r2SCAN gives a C$_{\mathrm{Si}}$-Ti$_{\mathrm{Si}}$ pair in 4H-SiC (4H polytype, charge 0, C1 symmetry, local vibrational mode: the 3rd highest of 5 found about its light atoms, in a phonon gap) (remark: its lab check passed, but had no case like this; the defect has a further local mode, which wasn't calculated) a harmonic wavenumber of 692 cm-1, a harmonic wavenumber (¹³C in place of ¹²C at the defect's C) of 688 cm-1 and a harmonic wavenumber (¹³C in place of ¹²C at a C 1.69 Å from the defect's C) of 686 cm-1.

r2SCAN gives a C$_{\mathrm{N}}$-C$_{\mathrm{Si}}$ pair in β-Si$_3$N$_4$ (space group P6$_3$/m) (charge +2, C1 but nearly Cs symmetry, local vibrational mode: the 2nd highest of 3) a harmonic wavenumber of 1286 cm-1 and a harmonic wavenumber (¹³C in place of ¹²C at both of the defect's C) of 1256 cm-1.

ωB97X-D3(BJ) gives gaseous CoS2 (name: cobalt disulfide) (remark: a ground state's spin is unsure) a harmonic wavenumber (mode 1 of 4 in ascending order) of 82 cm-1, a harmonic wavenumber (mode 2 of 4 in ascending order) of 121 cm-1, a harmonic wavenumber (mode 3 of 4 in ascending order) of 350 cm-1 and a harmonic wavenumber (mode 4 of 4 in ascending order) of 422 cm-1.

rev-vdW-DF2 gives the band of the antisymmetric Si-Cl stretch of Cl bonded to Si (2 modes per cell) at the reacting site after the step SiCl2(g) + Cl* → SiCl3* (at a surface Si atom) on Cl-covered Si(001)-2×1 (2.4 nm² cell) (remark: the product may have lower forms) a harmonic wavenumber (intensity-weighted mean) of 567 cm-1.

PBEsol predicts that the band of the bend of OH bonded to two Hf and Mo (the lower in wavenumber of 2 such; one mode per cell) at the reacting site after the step Mo(CO)6 → Mo(CO)5* + CO on hydroxylated monoclinic HfO2(-111), with 2.3 terminal OH and 2.3 bridging OH per nm² (1.3 nm² cell) (remark: such values missed their lab check in r2SCAN+rVV10; the product may have lower forms) has a harmonic wavenumber of 1175 cm-1.

rev-vdW-DF2 predicts that the band of the bend of OH bonded to two Al and Mo (mixed with the bend of OH bonded to two Al; the 4th highest in wavenumber of 4 such; one mode per cell) at the reacting site after the step O-H* + MoOCl4 → O-MoOCl3* + HCl on hydroxylated α-Al$_2$O$_3$(0001) with a bridging OH density of 15.3 nm⁻² (1.4 nm² cell) (remark: such values missed their lab check in r2SCAN+rVV10; the product may have lower forms; less sure, as it couples to atoms that were held) has a harmonic wavenumber of 788 cm-1.

PBEsol gives the band of the skeletal bend at CH bonded to two C and Hf (the lower in wavenumber of 2 such; 2 modes per cell) at the reacting site after the step O-Hf(C5H5)(NMe2)2* → O-HfH(C5H5)(NMe2)* + MeN=CH2 (earlier: HfCp(NMe2)3 binds at O-H and loses NMe2 as HNMe2) on (101)-oriented alpha-cristobalite SiO$_2$ with 4.9 Q3 Si-OH surface sites per nm² (1.6 nm² cell) (remark: such values missed their lab check in r2SCAN+rVV10; the product may have lower forms) a harmonic wavenumber (intensity-weighted mean) of 614 cm-1.

r2SCAN+rVV10 predicts that a gain peak (mostly the Ge-H stretch of GeH bonded to three Ge) in the infrared difference spectrum (after less before, reacting groups only, field normal to the surface, 20 cm-1 line width) of the step GeH3* → GeH* + H2(g) (at two bonded surface atoms (Ge-GeH3 and Ge-H)) on otherwise hydrogen-covered germanium (110) face (1.4 nm² cell) (remark: the product may have lower forms) has a harmonic wavenumber of 2068 cm-1.

r2SCAN+rVV10 gives the band of the O-H stretch of hydrogen-bonded OH bonded to two Sr and Ti (4 modes per cell) on hydroxylated tetragonal SrTiO3(001), SrO-ended, with 3.3 OH that bridge two Sr and 3.3 lattice OH per nm² (1.2 nm² cell) (remark: such values missed their lab check in r2SCAN+rVV10; the real surface's full reconstruction is left out) a harmonic wavenumber (intensity-weighted mean) of 2787 cm-1 and a harmonic wavenumber with D in place of H of 2041 cm-1.

HSE06 at r2SCAN's lattice predicts that an In$_{\mathrm{Ga}}$-H$_{\mathrm{i}}$ pair in beta-Ga$_2$O$_3$ (space group C2/m) (charge +1, at a 6-fold site of Ga, C1 symmetry, local vibrational mode: the 2nd highest of 3, a bend or wag of H across its bond to O) has a harmonic wavenumber (80-site cell, one k-point) of 1210 cm-1.

HSE06 at r2SCAN's lattice predicts that interstitial H next to interstitial H in HfSiO4 (space group I41/amd) (charge 0, C2 symmetry, local vibrational mode: the 2nd highest of 2, mainly a rattling of the whole H2 molecule) has a harmonic wavenumber of 1206 cm-1.

PBEsol at r2SCAN's lattice predicts that a Mg$_{\mathrm{Zn}}$-H$_{\mathrm{i}}$ pair in wurtzite ZnO (charge +1, Cs symmetry, local vibrational mode: the highest of 7 found about its light atoms, mainly a stretch of O-H) has a harmonic wavenumber of 3534 cm-1.